First-principles data

reaction MoH2Cp2* → MoH2(Cp)* + (Cp)* on Mo(110) by rev-vdW-DF2 (remark: it probably has a faster way to split) -> Mo-C separation at the saddle point for the dissociating bond 3.00 angstrom, magnitude of the TS imaginary frequency with the slab atoms held fixed 76 cm⁻¹, net Bader charge of the adsorbate at the transition state -1.45 e, zero-point vibrational energy correction to the forward reaction barrier -0.01 eV